First-principles data

| compound | space group | functional | result |
|---|---|---|---|
| Ba2Ag3Ga5 | Ibam | r2SCAN | average QTAIM charge of Ba 1.25 e; average QTAIM charge of Ag -0.55 e; average QTAIM charge of Ga -0.17 e |
| CuHg2GaSe4 | I-42m | r2SCAN+rVV10 | average QTAIM charge of Cu 0.44 e; average QTAIM charge of Hg 0.41 e; average QTAIM charge of Ga 1.06 e; average QTAIM charge of Se -0.58 e |
| Ba3PtSe2 | Immm | r2SCAN+rVV10 | average QTAIM charge of Ba 1.39 e; average QTAIM charge of Pt -1.35 e; average QTAIM charge of Se -1.42 e |
| pyrite-type RhTe2 | - | r2SCAN | average QTAIM charge of Rh -0.19 e; average QTAIM charge of Te 0.10 e |
| PbHgI2 | R3m | r2SCAN+rVV10 | average QTAIM charge of Pb 0.97 e; average QTAIM charge of Hg -0.01 e; average QTAIM charge of I -0.48 e |
| Na2LuMoO4(PO4) | Ibca | r2SCAN | average QTAIM charge of Na 0.91 e; average QTAIM charge of Lu 2.29 e; average QTAIM charge of Mo 2.71 e; average QTAIM charge of P 3.88 e; average QTAIM charge of O -1.34 e |
| YAuSi | P-6m2 | r2SCAN | average QTAIM charge of Y 1.83 e; average QTAIM charge of Au -1.72 e; average QTAIM charge of Si -0.11 e |
| C9H10N2O4 | P-1 | r2SCAN+rVV10 | average QTAIM charge of C 0.31 e; average QTAIM charge of H 0.16 e; average QTAIM charge of O -0.88 e; average QTAIM charge of N -0.48 e |
| Sc5Ir4Pt | P4/mmm | r2SCAN | average QTAIM charge of Sc 1.64 e; average QTAIM charge of Ir -1.67 e; average QTAIM charge of Pt -1.54 e |
| Zr2ZnSb | P21/m | r2SCAN | average QTAIM charge of Zr 1.29 e; average QTAIM charge of Zn -1.09 e; average QTAIM charge of Sb -1.50 e |
| Yb5Ru19P12 | P-62m | r2SCAN | average QTAIM charge of Yb 1.54 e; average QTAIM charge of Ru -0.15 e; average QTAIM charge of P -0.40 e |
| AgBiGeTe3 | P21/m | r2SCAN+rVV10 | average QTAIM charge of Ag 0.11 e; average QTAIM charge of Bi 0.76 e; average QTAIM charge of Ge 0.42 e; average QTAIM charge of Te -0.43 e |